Q: What does DFT (r2SCAN) give for a dilute Te solute in hcp Mg (P63/mmc)?
A: The heat of solution of Te on Mg's site is -0.34 eV, the heat of solution of Te on Mg's site at saturation is 1.78 eV and the change of volume by one atom of Te on Mg's site is 6.5 Å³.

Task: estimate the r2SCAN+rVV10 result for LaCuTe2 (Pnma).
Answer: density 6.64 g/cm³, energy above competing phases 61 meV/atom and cohesive energy 4.51 eV/atom

Task: estimate the HSE06+D3 result for Mg5SeS4 (C2/m).
Answer: calculated band gap 3.48 eV

Task: estimate the DFT (r2SCAN) result for MoO16Si4Zr3 (Pmm2).
Answer: energy of formation -3.13 eV per atom

Q: What does HSEsol give for Ag15Al16InS24Te8 (P1)?
A: The calculated band gap with spin-orbit coupling is 1.77 eV, the density is 4.48 g/cm³ and the energy above competing phases is 84 meV/atom.

Q: What does hybrid DFT (HSE06) give for copper thorium titanium oxide (Cu2ThTi2O7) (Cmcm)?
A: The volume is 12.2 Å³ per atom.

Task: estimate the DFT (r2SCAN) result for magnesium molybdenum sulfide (MgMo3S4) (P1).
Answer: energy of formation -0.98 eV per atom

Task: estimate the DFT (r2SCAN) result for the (100) surface of Pb2O3 (P21/c).
Answer: ionization potential 5.66 eV